Computed values

crystal	symmetry	theory	result
K3NdHo2S6	C2/m	r2SCAN+rVV10 shifted to the HSE06 gap	refractive index at 589 nm (perpendicular to the ab plane) 2.17; refractive index at 589 nm (along b) 2.31; refractive index at 589 nm (along a) 2.31
CaLaAgSe3	P21/m	r2SCAN+rVV10 shifted to the HSE06 gap	refractive index at 589 nm (at 37° from c) 2.83; refractive index at 589 nm (at 26° from a) 2.87; refractive index at 589 nm (along b) 2.89
Ag2MgF4	Cmmm	r2SCAN shifted to the HSE06 gap	refractive index at 589 nm (along a) 1.69; refractive index at 589 nm (along b) 1.66; refractive index at 589 nm (along c) 1.71
TlPaWO6	Imma	r2SCAN shifted to the HSE06 gap	refractive index at 589 nm (along a) 2.22; refractive index at 589 nm (along b) 2.21; refractive index at 589 nm (along c) 2.23
Pb2SbI	R-3m	r2SCAN+rVV10 shifted to the HSE06 gap	refractive index at 589 nm (across c) 5.54; refractive index at 589 nm (along c) 5.17
RbTmO2	R-3m	r2SCAN shifted to the HSE06 gap	refractive index at 589 nm (across c) 1.86; refractive index at 589 nm (along c) 1.81
C7H14Cl2N6OS2	P-1	r2SCAN+rVV10 shifted to the HSE06 gap	refractive index at 589 nm (at 27° from a) 1.72; refractive index at 589 nm (at 41° from b) 1.78; refractive index at 589 nm (at 23° from c) 2.01
Sr4Ti3IrO12	P4/m	r2SCAN shifted to the HSE06 gap	refractive index at 589 nm (across c) 3.92; refractive index at 589 nm (along c) 2.46
TlAgPuBr6	P-31c	r2SCAN+rVV10 shifted to the HSE06 gap	refractive index at 589 nm (across c) 2.08; refractive index at 589 nm (along c) 2.14
Ce3CmV4O16	C222	r2SCAN+U shifted to the HSE06 gap	refractive index at 589 nm (along a) 2.37; refractive index at 589 nm (along b) 2.03; refractive index at 589 nm (along c) 2.03
double perovskite Sr2ScOsO6	-	r2SCAN shifted to the HSE06 gap	refractive index at 589 nm (along b) 2.39; refractive index at 589 nm (at 3° from a) 2.39; refractive index at 589 nm (nearly perpendicular to the ab plane) 2.53
C5H4N2O5Pb	P21/c	r2SCAN+rVV10 shifted to the HSE06 gap	refractive index at 589 nm (along c) 1.66; refractive index at 589 nm (perpendicular to the bc plane) 2.04; refractive index at 589 nm (along b) 2.18
BaPbMnS3	Cmcm	r2SCAN+rVV10 shifted to the HSE06 gap	refractive index at 589 nm (along a) 2.75; refractive index at 589 nm (along b) 2.63; refractive index at 589 nm (along c) 2.87
C10H10N2	Fdd2	r2SCAN+rVV10 shifted to the HSE06 gap	refractive index at 589 nm (along a) 1.55; refractive index at 589 nm (along b) 2.21; refractive index at 589 nm (along c) 1.90
Rb6AgF8	P-1	r2SCAN shifted to the HSE06 gap	refractive index at 589 nm (at 28° from c) 1.46; refractive index at 589 nm (at 38° from a) 1.52; refractive index at 589 nm (at 4° from b) 1.52
MgZn2N2	P-3m1	r2SCAN shifted to the HSE06 gap	refractive index at 589 nm (across c) 2.52; refractive index at 589 nm (along c) 2.95